Computed values

The Hf-vacancy pair (Hf_{In}–V_{Zn}) in monoclinic indium gallium zinc oxide (InGaZnO4) (space group P2/m) (Ga and Zn ordered in rows, charge 0, spin 1/2, on the In site with 6 O at a mean 2.19 Å, about C1 symmetry, nucleus: In with 6 O at 2.11 to 2.24 Å, 4.75 Å from the atom with the most spin) was studied in PBEsol on HSE06 geometries (remark: this charge is never the stable one), where its atomic spin population (Voronoi partitioning) equals 0.000 electrons.